First-principles data

LaNiCu₂ (space group R3m, #160), neutral Cu vacancy (6-fold site), 32-atom simulation cell by r2SCAN meta-GGA → average outward breathing displacement of the defect's nearest neighbours -0.045 Å, greatest distance moved by any host atom 0.054 Å